Computed values

We ran HSE06 on Cu₃Sn (P6₃/mmc) and found that its N(E) within ~0.4 eV of E_F is 0.235 states/eV per atom.
When a neutral scandium antisite on the zirconium site in ScSiZr (P4/nmm) (calculated in a cell of 24 atoms) is calculated with vdW-DF-cx, the N(E) within ~0.4 eV of E_F is 0.806 states/eV per atom.
When antimony substituting for germanium in GeIrTi (P6̄m2) (site fraction 1/12) is calculated with mBEEF, the N(E) within ~0.4 eV of E_F is 0.605 states/eV per atom.
We ran r2SCAN on the neutral barium vacancy (site 2 of 2) in Ba₃BiO₉Sc₂ (P3̄m1) (calculated in a cell of 30 atoms) and found that its N(E) within ~0.4 eV of E_F is 0.783 states/eV per atom.
When Nb₁₀Sn₇ (P3̄1m) is calculated with PBEsol, the N(E) within ~0.4 eV of E_F is 0.654 states/eV per atom.
We ran HSE06 on indium substituting for gallium in GaPdRhTi (I4̄m2) (site fraction 1/8) and found that its N(E) within ~0.4 eV of E_F is 0.222 states/eV per atom.
We ran HSE06 on Ag₃CuPd₄ (C2/m) and found that its N(E) within ~0.4 eV of E_F is 0.309 states/eV per atom.
When AuC₃V₄ (P6₃/mmc) is calculated with HSE06, the N(E) within ~0.4 eV of E_F is 0.387 states/eV per atom.
We ran AM05 on gold substituting for copper in CuH₂Ti₂ (I4/mmm) (site fraction 1/5) and found that its N(E) within ~0.4 eV of E_F is 0.789 states/eV per atom.
We ran HISS on a neutral Sc vacancy (site 2 of 2) in Sc4Hf3ZrN8 (R-3m) (32-atom cell) and found that its N(E) within ~0.4 eV of E_F is 0.152 states/eV per atom.
When a neutral ruthenium antisite on the cobalt site in CoMgRuSi (F4̄3m) (calculated in a cell of 32 atoms) is calculated with r2SCAN, the N(E) within ~0.4 eV of E_F is 0.593 states/eV per atom.
When copper substituting for nickel in Ge₂HfNi₂ (I4/mmm) (x_Cu = 25%) is calculated with HSE06, the N(E) within ~0.4 eV of E_F is 0.316 states/eV per atom.